Computed values

* TaS2, sheet, +2% biaxial strain in its plane: SevenNet-0 (machine-learned potential) lowest Γ-point phonon frequency excluding acoustic modes (imaginary reported as negative) 116.8 cm⁻¹
* Al₄PAs₂Sb [Pmm2, #25]: GFN1-xTB (tight binding) lowest Γ-point phonon frequency excluding acoustic modes (imaginary reported as negative) -29.86 cm⁻¹
* L10 PtPd, -0.75% biaxial strain parallel to (001): PET-OMat-S (machine-learned potential) lowest Γ-point phonon frequency excluding acoustic modes (imaginary reported as negative) 134.2 cm⁻¹
* Ti₂Pt₂SiGe [P4̄m2, #115]: PBE lowest Γ-point phonon frequency excluding acoustic modes (imaginary reported as negative) 110.7 cm⁻¹
* Cd₂HfSnO₆ [C2/m, #12]: LDA lowest Γ-point phonon frequency excluding acoustic modes (imaginary reported as negative) 27.24 cm⁻¹
* PbZnS2 [R-3m]: LDA lowest Γ-point phonon frequency excluding acoustic modes (imaginary reported as negative) 20.19 cm⁻¹
* ZnAl₇ [P4/mmm, #123]: r2SCAN lowest Γ-point phonon frequency excluding acoustic modes (imaginary reported as negative) 118.5 cm⁻¹
* ordered Ge₀.₅Si₀.₅C [P6̄m2, #187], +0.75% biaxial strain parallel to (0001): PBE+D3(BJ) lowest Γ-point phonon frequency excluding acoustic modes (imaginary reported as negative) 44.69 cm⁻¹, relative permittivity εr (electronic contribution, averaged over directions) 9.387